DFT-r2SCAN run on KGd2AgS4 in Cmcm, orthorhombic finished: mean free path above which phonons carry half of the heat at 300 K (Boltzmann transport, r²SCAN) = 34.6 nm, 4ph scattering rate Γ_4ph normalised by the total rate for heat-carrying modes at 300 K (BTE with r2SCAN force constants) = 13.6 %
DFT-r2SCAN run on thiospinel MgCr2S4 finished: mean free path above which phonons carry half of the heat at 300 K (Boltzmann transport, r²SCAN) = 141.0 nm, 4ph scattering rate Γ_4ph normalised by the total rate for heat-carrying modes at 300 K (BTE with r2SCAN force constants) = 4.5 %
r²SCAN+rVV10 run on CuIn2AsS2 in I-4m2, tetragonal finished: mean free path above which phonons carry half of the heat at 300 K (Boltzmann transport, r²SCAN) = 106.3 nm, 4ph scattering rate Γ_4ph normalised by the total rate for heat-carrying modes at 300 K (BTE with r2SCAN force constants) = 20.7 %
DFT-r2SCAN run on LuMgCrS4 in Imma, orthorhombic finished: mean free path above which phonons carry half of the heat at 300 K (Boltzmann transport, r²SCAN) = 153.7 nm, 4ph scattering rate Γ_4ph normalised by the total rate for heat-carrying modes at 300 K (BTE with r2SCAN force constants) = 7.2 %
DFT-r2SCAN run on YMg2Cr3S8 in R-3m, rhombohedral finished: mean free path above which phonons carry half of the heat at 300 K (Boltzmann transport, r²SCAN) = 110.8 nm, 4ph scattering rate Γ_4ph normalised by the total rate for heat-carrying modes at 300 K (BTE with r2SCAN force constants) = 5.9 %
DFT-r2SCAN run on Ti4Al2CO in P-3m1, trigonal finished: mean free path above which phonons carry half of the heat at 300 K (Boltzmann transport, r²SCAN) = 33.9 nm, 4ph scattering rate Γ_4ph normalised by the total rate for heat-carrying modes at 300 K (BTE with r2SCAN force constants) = 9.3 %
DFT-r2SCAN run on Mg2Sc3CrS8 in R-3m, rhombohedral finished: mean free path above which phonons carry half of the heat at 300 K (Boltzmann transport, r²SCAN) = 135.5 nm, 4ph scattering rate Γ_4ph normalised by the total rate for heat-carrying modes at 300 K (BTE with r2SCAN force constants) = 5.9 %, r2SCAN gain in phonon thermal conductivity at 300 K with all elements monoisotopic = 0.69 %
r²SCAN+rVV10 run on stannite Cu2HgGeTe4 in I-42m, tetragonal finished: mean free path above which phonons carry half of the heat at 300 K (Boltzmann transport, r²SCAN) = 80.8 nm, r2SCAN+rVV10 four-phonon scattering fraction for heat-carrying modes at 300 K = 22.9 %
DFT-r2SCAN run on Mg3IrO6 in R-3, rhombohedral finished: mean free path above which phonons carry half of the heat at 300 K (Boltzmann transport, r²SCAN) = 42.8 nm, four-phonon contribution to the total scattering rate of heat-carrying phonons at 300 K (r2SCAN) = 4.86 %
DFT-r2SCAN run on ordered Sc3.5In1.5N in Cmmm, orthorhombic finished: mean free path above which phonons carry half of the heat at 300 K (Boltzmann transport, r²SCAN) = 51.0 nm, 4ph scattering rate Γ_4ph normalised by the total rate for heat-carrying modes at 300 K (BTE with r2SCAN force constants) = 4.7 %
DFT-r2SCAN run on HgSnAs2 in I-42d, tetragonal finished: mean free path above which phonons carry half of the heat at 300 K (Boltzmann transport, r²SCAN) = 15.3 nm, 4ph scattering rate Γ_4ph normalised by the total rate for heat-carrying modes at 300 K (BTE with r2SCAN force constants) = 35.5 %
r²SCAN+rVV10 run on Bi2SnTe4 in R-3m finished: mean free path above which phonons carry half of the heat at 300 K (Boltzmann transport, r²SCAN) = 13.5 nm, 4ph scattering rate Γ_4ph normalised by the total rate for heat-carrying modes at 300 K (BTE with r2SCAN force constants) = 10.0 %